| Crystal | Symmetry | Case | Theory | Remark | Result |
|---|---|---|---|---|---|
| single Co adatom on a single pseudomorphic layer of W on Ta(110) | - | - | transition-state theory on r²SCAN+rVV10 | not checked against measurements; the added element's arrangement is assumed | adatom hop rate per path along the easy diffusion direction at 25 °C 460 s⁻¹; adatom hop rate per path along the easy diffusion direction at 100 °C 38000 s⁻¹; adatom hop rate per path along the easy diffusion direction at 250 °C 5.9e+06 s⁻¹; adatom hop rate per path along the easy diffusion direction at 400 °C 9.7e+07 s⁻¹ |
| gaseous Si(O)H2 | - | name: dihydridooxosilicon | PBE0-D3(BJ)//ωB97X-D3(BJ) | - | vertical IP 10.69 eV |
| the aqueous equilibrium [Bi(NH3)2(H2O)6]³⁺ ⇌ [Bi(NH3)2(OH)(H2O)3]²⁺ + 2 H2O + H⁺ | - | - | ωB97M-V/C-PCM//B3LYP-D4 with no outer waters and a literature proton hydration energy | the same calculation in ωB97M-V/SMD missed its lab check | acid dissociation constant (pKa) at 25 °C -6.2 |
| HCl adsorbed on bare Mo(110) | - | coverage 0.89 per nm², intact | RPBE | the same calculation in r2SCAN+rVV10 missed its lab check; at best metastable, as a reacted form is lower in r2SCAN+rVV10 | adsorption energy (negative if bound) -0.05 eV |
| H/Si(100)-(2×1) (1 ML, one H per dimer atom) | - | surface Si atom (bonded to 3 Si, and to O of the adsorbate; level with the adsorbate-free surface's top heavy atom) beside reacted MeCHO (turned into C2H5O (with H from the slab, on Si)), coverage 0.85 per nm² | r²SCAN ΔSCF on r²SCAN+rVV10 geometries | other products may be lower | Si 2p3/2 XPS binding energy referred to the vacuum level of the surface before adsorption and calibrated to a single measured peak 104.66 eV; Si 2p3/2 core-level shift with respect to the substrate line 0.81 eV; Si 2p3/2 initial-state shift vs. the substrate line 0.43 eV; Si 2p3/2 final-state shift vs. the substrate line 0.38 eV |
| gaseous acetylacetone (enol) (Hacac) | - | O atom (bonded to C; accepting an H bond from O), isolated molecule | r²SCAN+rVV10 | - | O–C bond length 1.25 Å; H···A contact length of the accepted hydrogen bond (D = O) 1.49 Å |
| pristine TiN(100) | - | H2O adsorbed on a full inhibitor layer of pyridine (bound by pyridine → C5H4N* + ½ H2; 4.5 per nm²), 1.78 nm² cell | transition-state theory on r²SCAN+rVV10 | this method missed its lab check on layers' densities and losses | Arrhenius E_a for molecular desorption at 250 °C 0.90 eV; log10 of the prefactor of molecular desorption in s⁻¹ at 250 °C 16.6; base-10 logarithm of the rate constant for desorption of the intact molecule in s⁻¹ at 150 °C 5.8; base-10 logarithm of the rate constant for desorption of the intact molecule in s⁻¹ at 250 °C 7.9; base-10 logarithm of the rate constant for desorption of the intact molecule in s⁻¹ at 350 °C 9.2; base-10 logarithm of the rate constant for desorption of the intact molecule in s⁻¹ at 450 °C 10.2 |
| amorphous In-Ga-Zn oxide (In:Ga:Zn = 1:3:2) | - | Zn atom (bonded to 5 O; 3.53 Å from the defect) at an O vacancy (charge 0; the missing O was bonded to 2 Ga and 1 Zn; nearest metals Ga at 1.5 Å, Ga at 1.8 Å, Zn at 2.7 Å, Ga at 3.4 Å and Zn at 3.5 Å) | HSE06 on r²SCAN geometries | such values missed their lab check; a learned potential made the glass | ⁶⁷Zn quadrupole coupling constant (C_Q) -9.2 MHz |
| zinc-blende GaP | F-43m | W on Ga's site, charge -1, no free-carrier scattering, 1e20 defects/cm³ | r²SCAN + T-matrix and Boltzmann transport | this method missed its lab check on dopants that give free carriers; the defect's scattering is probably a little low | lattice thermal conductivity at 300 K with a boundary scattering length of 20 nm 6.40 W/(m·K); lattice thermal conductivity at 300 K with a boundary scattering length of 100 nm 13.6 W/(m·K); lattice thermal conductivity at 300 K with a boundary scattering length of 1000 nm 25.0 W/(m·K) |
| OH-terminated amorphous InGaZnO4 (6.9 OH nm⁻²) | - | C atom (in C5H8InO3; bonded to H and 2 C) of the adsorbed product of the step O-In(acac)2* + H2O → O-In(OH)(acac)* + Hacac (earlier: In(acac)3 binds at O-H and loses acac as Hacac), coverage 0.86 per nm² | HSE06 ΔSCF on r²SCAN+rVV10 geometries | not checked against measurements; one small patch, and a learned potential made the glass; the surface is metastable, as it has a lower form; the product may have lower forms | core-level C 1s binding-energy shift (relative to C bonded to H and 2 C in gaseous In(acac)3) -0.50 eV |
| a-In-Zn-O (cation ratio In:Zn = 2:1) | - | O atom (bonded to 2 In and 1 Zn; 3.58 Å from the defect) at an O vacancy holding one H (charge +1; as H on metal; the missing O was bonded to 3 In; nearest metals In at 1.8 Å, In at 2.1 Å, In at 3.5 Å, In at 3.6 Å and In at 3.6 Å) | DFT-r2SCAN | not checked against measurements; a learned potential made the glass; includes a lasting rearrangement of the glass; without the cell's charged background, about 0.2 eV higher per unit of positive charge; with the core hole its sign may differ | initial-state ΔBE(O 1s) vs. the O mean in the defect-free film -0.28 eV; O 1s BE shift (initial state only, same atom, defective minus pristine) -0.18 eV |
| In-Ga-Zn oxide (amorphous, 1:1:4 metal atomic ratio) | - | Zn atom (bonded to 4 O; 3.68 Å from the defect) at an O vacancy holding one H (charge +1; as H on metal; the missing O was bonded to 1 Ga and 2 Zn; nearest metals Zn at 1.9 Å, Ga at 1.9 Å, Zn at 2.3 Å, Zn at 3.5 Å and In at 3.6 Å) | DFT-r2SCAN | such values missed their lab check; a learned potential made the glass | ⁶⁷Zn quadrupole coupling constant (C_Q) -10.7 MHz; η (EFG) 0.87 |